Q: What does MACE-MPA-0 (machine-learned potential) give for Mg4SnSiO8 [F-43m] (+1.5% biaxial strain in the (001) plane)?
A: The volume is 11.0 A^3/atom.